First-principles data

Crystal & System & Method & Remark & Result \\
\hline
methylated amorphous SiO2 (a model of SiOCH), with 2.8 Si-CH3 and 1.4 OH per nm² & reaction C8H18O3P* + H2 → OctPO3H2 + H* at a full inhibitor layer of octylphosphonic acid (bound by OctPO3H2 + OH* → PC8H18O3* + H2O; 0.7 per nm²), 1.45 nm² cell, gas at 10 Pa & transition-state theory on rev-vdW-DF2//r2SCAN+rVV10 & r2SCAN+rVV10 missed its lab check on layers' densities and losses; crowded by its periodic images; one patch of a glass that a learned potential made; the slab may have a lower form & log10 of the net rate per site in s⁻¹ at 150 °C, ignoring competing reactions -14.2; log10 of the net rate per site in s⁻¹ at 250 °C, ignoring competing reactions -10.9; log10 of the net rate per site in s⁻¹ at 350 °C, ignoring competing reactions -8.7; log10 of the net rate per site in s⁻¹ at 450 °C, ignoring competing reactions -7.1 \\
bare ruthenium(0001) & reaction Ru(chd)(CO)3 → C9H7O3Ru* + H* (by C-H scission; Ru(chd)(CO)3 = tricarbonyl(1,3-cyclohexadiene)ruthenium) at a full inhibitor layer of 3-hexyne (bound by hexyne → C6H9* + ½ H2; 3.2 per nm²), less one molecule per cell,, 1.57 nm² cell, gas at 10 Pa & transition-state theory on rev-vdW-DF2//r2SCAN+rVV10 & not checked against measurements; a product has no bond to the surface, and might desorb; assumes that the H is carried off; with estimated vibrations & log10 of the net rate per site in s⁻¹ at 150 °C, ignoring competing reactions -13.9; log10 of the net rate per site in s⁻¹ at 250 °C, ignoring competing reactions -12.0; log10 of the net rate per site in s⁻¹ at 350 °C, ignoring competing reactions -10.7 \\
amorphous Si$_3$N$_4$ surface with 4.3 NH$_2$ nm⁻² and 4.3 NH nm⁻² & reaction N-[C3H7Cl2Si]* + Hf(NMe2)4 → N-Hf(NMe2)3* + [C3H7Cl2Si]NMe2 (Hf(NMe2)4 = tetrakis(dimethylamido)hafnium) at a full inhibitor layer of trichloro(propyl)silane (bound by Si(nPr)Cl3 + H* → SiC3H7Cl2* + HCl; 2.6 per nm²), 1.16 nm² cell, gas at 10 Pa & transition-state theory on rev-vdW-DF2//r2SCAN+rVV10 & not checked against measurements; from a constrained structure, not a true saddle; its edge-sharing tetrahedra may be unusually reactive; one patch of a glass that a learned potential made; the final products' energy is unknown; the slab has a lower form; with estimated vibrations & log10 of the net rate per site in s⁻¹ at 150 °C, ignoring competing reactions -66.6; log10 of the net rate per site in s⁻¹ at 250 °C, ignoring competing reactions -55.1; log10 of the net rate per site in s⁻¹ at 350 °C, ignoring competing reactions -47.3 \\